orthorhombic CoAl2Si (space group Pna21, #33) was studied in DFT-r2SCAN, where its density ρ equals 4.38 g/cm³, its formation energy with respect to competing phases equals 60 meV per atom, its crystal binding energy relative to isolated atoms equals 4.44 eV atom⁻¹ and its density of states at the Fermi level equals 0.32 per eV per atom.
The (01-12) facet of trigonal Mn3ReO8 (space group P-3m1, #164) was studied in DFT-r2SCAN, where its γ_surf equals 0.88 J m⁻².
Within SCAN, K3BAs2 (space group P42/mnm) is found to have a computed bandgap of 1.78 eV.
Within DFT-r2SCAN, monoclinic AgIrS2 (space group P21/m, #11) is found to have a mean atomic volume of 19.6 Å³ per atom.
Within DFT-r2SCAN, CaMoO3 (space group P-1) is found to have an E_form of -2.52 eV atom⁻¹. Experiment gives CaMoO3 (Pnma) a formation enthalpy of -299.4 kcal/mol, or -2.597 eV/atom (298 K).
Within DFT-r2SCAN, orthorhombic Ti4SiN2 (space group Cmcm, #63) is found to have a K0 of 206 GPa.
chalcopyrite AgGaS2 was studied in DFT-r2SCAN, where its density ρ equals 4.66 g/cm³, its formation energy with respect to competing phases equals -71 meV per atom and its crystal binding energy relative to isolated atoms equals 3.54 eV atom⁻¹. In the lab, it shows a density of 4.72 g/cm³ (chalcopyrite, X-ray).
monoclinic CuMgMo2N3 (space group Pm, #6) was studied in DFT-r2SCAN, where its density ρ equals 7.53 g/cm³, its formation energy with respect to competing phases equals 52 meV per atom, its crystal binding energy relative to isolated atoms equals 5.17 eV atom⁻¹ and its density of states at the Fermi level equals 0.16 per eV per atom.